Relaxed structures from a DFT study of the reaction Co(acac)2* → Co(CH3C(O)CHC(CH2)O)(acac)* + H* on Co/Si-terminated CoSi(100) precovered with 3.8 I per nm²

They can include metastable forms and reference structures, such as a clean host or a free molecule. Learned potentials proposed many of the starting structures, and made any amorphous part.

A slab (Co64I6Si64), relaxed in rev-vdW-DF2 with the first 64 atoms held:
134
Lattice="12.4992 0 0 0 12.4992 0 0 0 27.5" pbc="T T F"
Co 0 2.219 6
Co 6.25 2.219 6
Co 3.125 5.344 6
Co 9.374 5.344 6
Co 0 8.469 6
Co 6.25 8.469 6
Co 3.125 11.594 6
Co 9.374 11.594 6
Si 0.983 0 6.055
Si 7.232 0 6.055
Si 4.107 3.125 6.055
Si 10.357 3.125 6.055
Si 0.983 6.25 6.055
Si 7.232 6.25 6.055
Si 4.107 9.374 6.055
Si 10.357 9.374 6.055
Si 4.687 0.58 6.874
Si 10.937 0.58 6.874
Co 2.468 1.562 6.929
Co 8.718 1.562 6.929
Si 1.562 3.704 6.874
Si 7.812 3.704 6.874
Co 5.593 4.687 6.929
Co 11.842 4.687 6.929
Si 4.687 6.829 6.874
Si 10.937 6.829 6.874
Co 2.468 7.812 6.929
Co 8.718 7.812 6.929
Si 1.562 9.954 6.874
Si 7.812 9.954 6.874
Co 5.593 10.937 6.929
Co 11.842 10.937 6.929
Co 4.687 2.468 8.21
Co 10.937 2.468 8.21
Co 1.562 5.593 8.21
Co 7.812 5.593 8.21
Co 4.687 8.718 8.21
Co 10.937 8.718 8.21
Co 1.562 11.842 8.21
Co 7.812 11.842 8.21
Si 0.58 1.562 8.264
Si 6.829 1.562 8.264
Si 3.704 4.687 8.264
Si 9.954 4.687 8.264
Si 0.58 7.812 8.264
Si 6.829 7.812 8.264
Si 3.704 10.937 8.264
Si 9.954 10.937 8.264
Co 5.344 0 9.138
Co 11.594 0 9.138
Si 3.125 0.983 9.084
Si 9.374 0.983 9.084
Co 2.219 3.125 9.138
Co 8.469 3.125 9.138
Si 0 4.107 9.084
Si 6.25 4.107 9.084
Co 5.344 6.25 9.138
Co 11.594 6.25 9.138
Si 3.125 7.232 9.084
Si 9.374 7.232 9.084
Co 2.219 9.374 9.138
Co 8.469 9.374 9.138
Si 0 10.357 9.084
Si 6.25 10.357 9.084
Co 0.015 2.218 10.423
Co 6.269 2.225 10.412
Co 3.138 5.334 10.421
Co 9.391 5.348 10.419
Co 0.013 8.47 10.428
Co 6.261 8.465 10.415
Co 3.142 11.595 10.43
Co 9.391 11.595 10.418
Si 4.113 3.12 10.493
Si 10.364 3.121 10.478
Si 0.986 6.244 10.486
Si 7.237 6.245 10.482
Si 4.11 9.369 10.488
Si 10.36 9.368 10.48
Si 0.991 12.495 10.492
Si 7.241 12.496 10.482
Si 4.705 0.563 11.303
Si 10.944 0.551 11.329
Co 2.495 1.532 11.342
Co 8.727 1.549 11.317
Si 1.578 3.682 11.323
Si 7.82 3.684 11.327
Co 5.606 4.674 11.33
Co 11.86 4.675 11.325
Si 4.689 6.808 11.321
Si 10.943 6.803 11.333
Co 2.477 7.78 11.303
Co 8.716 7.798 11.324
Si 1.576 9.936 11.31
Si 7.814 9.933 11.322
Co 5.607 10.911 11.3
Co 11.857 10.917 11.326
Co 4.753 2.477 12.604
Co 10.967 2.465 12.584
Co 1.609 5.623 12.61
Co 7.854 5.601 12.596
Co 4.729 8.728 12.593
Co 10.95 8.708 12.589
Co 1.615 11.85 12.613
Co 7.858 11.853 12.59
Si 0.576 1.501 12.797
Si 6.861 1.532 12.815
Si 3.702 4.636 12.802
Si 9.96 4.63 12.791
Si 6.83 7.755 12.807
Si 9.958 10.873 12.8
Si 0.578 7.763 12.85
Si 3.736 10.907 12.873
Co 2.208 9.297 13.417
Co 5.355 12.435 13.409
Si 3.254 0.912 13.53
Si 9.46 0.912 13.533
Co 2.198 3.023 13.472
Co 8.496 3.005 13.49
Si 0.098 4.031 13.473
Si 6.349 4.056 13.544
Co 5.339 6.13 13.49
Co 11.594 6.106 13.506
Si 3.199 7.195 13.509
Si 9.444 7.165 13.539
Co 8.464 9.254 13.49
Si 0.095 10.264 13.472
Si 6.321 10.313 13.501
Co 11.598 12.353 13.495
I 10.813 0.232 15.889
I 2.546 2.085 15.881
I 7.618 3.303 15.878
I 4.459 6.511 15.867
I 10.762 6.453 15.895
I 7.619 9.679 15.866
